Computed values

* Ti$_4$GeN$_2$S [P$\bar{6}$m2]: r²SCAN occupation n_2p per N atom 4.1, occupied N 2p band center relative to the Fermi level -5.69 eV, occupation n_3p per S atom 4.6, occupied S 3p band center relative to the Fermi level -5.55 eV
* TiMo$_2$Se$_2$S$_4$ [P3m1]: r2SCAN+rVV10 occupation n_3p per S atom 4.3, occupied S 3p band center relative to the Fermi level -3.91 eV
* C8H7IO4 [Fdd2]: r2SCAN+rVV10 occupation n_5p per I atom 4.9, occupied I 5p band centre relative to the VBM -1.50 eV
* CePmS3 [Pnma]: r²SCAN occupation n_5d per Ce atom 1.7, occupation n_4f per Ce atom 1.2, occupied Ce 4f band centre relative to the VBM -0.32 eV, occupation n_5d per Pm atom 1.8, occupation n_3p per S atom 4.7, occupied S 3p band centre relative to the VBM -2.98 eV
* Pu3Br3Cl4 [I-43d]: r2SCAN+U occupation n_6d per Pu atom 1.2, occupation n_5f per Pu atom 5.7, occupied Pu 5f band center relative to the Fermi level -1.03 eV, occupation n_4p per Br atom 5.3, occupied Br 4p band center relative to the Fermi level -4.72 eV, occupation n_3p per Cl atom 5.3
* C$_3$H$_5$Cl$_3$MnN$_2$ [C2/c]: r2SCAN+rVV10 occupation n_1s per H atom 0.6, occupied H 1s band centre relative to the VBM -8.43 eV, occupation n_3p per Cl atom 5.7, occupied Cl 3p band centre relative to the VBM -2.80 eV
* C$_6$H$_8$Li$_2$O$_4$ [P$\bar{1}$]: r2SCAN+rVV10 occupation n_1s per H atom 0.7, occupied H 1s band centre relative to the VBM -4.53 eV, occupation n_2p per C atom 2.6, occupied C 2p band centre relative to the VBM -4.20 eV, occupation n_2p per O atom 4.8, occupied O 2p band centre relative to the VBM -2.60 eV
* La$_2$Zn$_2$Ge [C2/m]: r²SCAN occupation n_4s per Ge atom 1.5, occupied Ge 4s band center relative to the Fermi level -8.56 eV, occupation n_4p per Ge atom 3.3, occupied Ge 4p band center relative to the Fermi level -2.35 eV
* Cs$_4$AcO$_4$ [C2/m]: r2SCAN+rVV10 occupation n_5p per Cs atom 5.9, occupied Cs 5p band centre relative to the VBM -8.31 eV, occupation n_6d per Ac atom 1.3, occupied Ac 6d band centre relative to the VBM -1.52 eV, occupation n_5f per Ac atom 0.5, occupied Ac 5f band centre relative to the VBM -1.56 eV
* Ca$_2$MnPt$_3$Ga$_4$ [P$\bar{4}$m2]: r²SCAN occupation n_3d per Mn atom 5.5, occupied Mn 3d band center relative to the Fermi level -3.20 eV, occupation n_5d per Pt atom 9.1, occupied Pt 5d band center relative to the Fermi level -3.65 eV, occupation n_4s per Ga atom 1.3, occupied Ga 4s band center relative to the Fermi level -6.74 eV
* ScRhGaAl$_4$ [P4/mmm]: r²SCAN occupation n_3d per Sc atom 2.2, occupied Sc 3d band center relative to the Fermi level -2.22 eV, occupation n_4d per Rh atom 8.5, occupied Rh 4d band center relative to the Fermi level -3.74 eV, occupation n_4s per Ga atom 1.0, occupied Ga 4s band center relative to the Fermi level -6.92 eV
* La$_2$Pd$_2$Sn [Immm]: r²SCAN occupation n_5d per La atom 2.1, occupied La 5d band center relative to the Fermi level -2.36 eV, occupation n_4f per La atom 0.2, occupied La 4f band center relative to the Fermi level -1.91 eV, occupation n_4d per Pd atom 9.3, occupied Pd 4d band center relative to the Fermi level -3.31 eV
* La6CoRu2Au [R3]: r²SCAN occupation n_5d per La atom 2.1, occupied La 5d band center relative to the Fermi level -1.73 eV, occupation n_4f per La atom 0.2, occupied La 4f band center relative to the Fermi level -1.49 eV, occupation n_3d per Co atom 8.0, occupied Co 3d band center relative to the Fermi level -1.49 eV
* Pd$_5$B$_2$ [C2/c]: r²SCAN occupation n_4d per Pd atom 9.2, occupied Pd 4d band center relative to the Fermi level -3.29 eV, occupation n_2p per B atom 2.3, occupied B 2p band center relative to the Fermi level -4.69 eV
* Ho$_2$UO$_6$ [Immm]: r²SCAN occupation n_2p per O atom 4.7, occupied O 2p band centre relative to the VBM -2.22 eV
* La4RuCu3 [P4/mmm]: r²SCAN occupation n_5d per La atom 2.3, occupied La 5d band center relative to the Fermi level -2.02 eV, occupation n_4f per La atom 0.2, occupied La 4f band center relative to the Fermi level -1.55 eV, occupation n_4d per Ru atom 7.4, occupied Ru 4d band center relative to the Fermi level -1.80 eV
* C8H7N3O3S [P-1]: r2SCAN+rVV10 occupation n_2p per N atom 2.9, occupied N 2p band centre relative to the VBM -5.19 eV, occupation n_3p per S atom 1.5, occupied S 3p band centre relative to the VBM -7.38 eV
* ZnBiP14 [Pnma]: r²SCAN occupation n_3p per P atom 3.4, occupied P 3p band center relative to the Fermi level -5.37 eV
* CsSb$_2$F$_7$ [C2/c]: r²SCAN occupation n_5p per Cs atom 6.0, occupied Cs 5p band centre relative to the VBM -5.60 eV, occupation n_5s per Sb atom 1.6, occupied Sb 5s band centre relative to the VBM -4.96 eV, occupation n_5p per Sb atom 1.2, occupied Sb 5p band centre relative to the VBM -3.49 eV
* NiPdZn$_2$ [Fm$\bar{3}$m]: r²SCAN occupation n_3d per Ni atom 9.1, occupied Ni 3d band center relative to the Fermi level -1.64 eV, occupation n_4d per Pd atom 9.6, occupied Pd 4d band center relative to the Fermi level -3.69 eV, occupation n_3d per Zn atom 10, occupied Zn 3d band center relative to the Fermi level -7.50 eV
* AgSnVO5 [C2/c]: r²SCAN occupation n_3d per V atom 2.9, occupied V 3d band centre relative to the VBM -4.43 eV, occupation n_2p per O atom 4.9, occupied O 2p band centre relative to the VBM -3.36 eV
* MnGa$_2$WO$_8$ [Cmmm]: r2SCAN+U occupation n_5d per W atom 2.9, occupied W 5d band centre relative to the VBM -4.98 eV, occupation n_2p per O atom 4.9, occupied O 2p band centre relative to the VBM -3.04 eV
* Ca$_8$Rh$_2$Pt [Cm]: r²SCAN occupation n_4d per Rh atom 9.1, occupied Rh 4d band center relative to the Fermi level -1.78 eV, occupation n_5d per Pt atom 9.6, occupied Pt 5d band center relative to the Fermi level -3.05 eV
* Fe$_2$Co$_4$Zn$_2$C [I4/mmm]: r²SCAN occupation n_2p per C atom 3.6, occupied C 2p band center relative to the Fermi level -5.55 eV
* AcAu3Sc4O12 [Im-3]: r²SCAN occupation n_5d per Au atom 8.8, occupied Au 5d band centre relative to the VBM -3.46 eV, occupation n_3d per Sc atom 1.1, occupied Sc 3d band centre relative to the VBM -2.87 eV, occupation n_6d per Ac atom 1.1, occupied Ac 6d band centre relative to the VBM -2.82 eV
* CuMnInSe3 [Cm]: r2SCAN+rVV10 occupation n_3d per Cu atom 9.8, occupied Cu 3d band centre relative to the VBM -1.64 eV, occupation n_3d per Mn atom 5.3, occupied Mn 3d band centre relative to the VBM -3.23 eV, occupation n_5s per In atom 1.0, occupied In 5s band centre relative to the VBM -6.78 eV
* Cu$_5$GaAl$_2$ [I4/mmm]: r²SCAN occupation n_3d per Cu atom 9.7, occupied Cu 3d band center relative to the Fermi level -3.88 eV, occupation n_4s per Ga atom 1.2, occupied Ga 4s band center relative to the Fermi level -7.57 eV, occupation n_4p per Ga atom 2.9, occupied Ga 4p band center relative to the Fermi level -4.16 eV
* Pu3Ga [Pm-3m]: r²SCAN occupation n_6d per Pu atom 2.2, occupied Pu 6d band center relative to the Fermi level -1.72 eV, occupation n_5f per Pu atom 5.4, occupied Pu 5f band center relative to the Fermi level -1.03 eV, occupation n_4s per Ga atom 0.9, occupied Ga 4s band center relative to the Fermi level -5.87 eV
* KTlCrO4 [Cmcm]: r²SCAN occupation n_3p per K atom 6.0, occupied K 3p band centre relative to the VBM -12.34 eV, occupation n_6s per Tl atom 1.8, occupied Tl 6s band centre relative to the VBM -2.82 eV, occupation n_6p per Tl atom 0.5, occupied Tl 6p band centre relative to the VBM -3.44 eV
* Pt15AlSn4 [P4/mmm]: r²SCAN occupation n_5p per Sn atom 2.5, occupied Sn 5p band center relative to the Fermi level -5.46 eV
* Sc$_3$ZrSn$_2$N$_2$ [P3m1]: r²SCAN occupation n_5p per Sn atom 2.9, occupied Sn 5p band center relative to the Fermi level -3.04 eV, occupation n_2p per N atom 4.2, occupied N 2p band center relative to the Fermi level -4.53 eV
* SrAu$_4$Sn [F$\bar{4}$3m]: r²SCAN occupation n_5d per Au atom 9.8, occupied Au 5d band center relative to the Fermi level -4.40 eV, occupation n_5s per Sn atom 1.8, occupied Sn 5s band center relative to the Fermi level -6.83 eV, occupation n_5p per Sn atom 3.2, occupied Sn 5p band center relative to the Fermi level -2.35 eV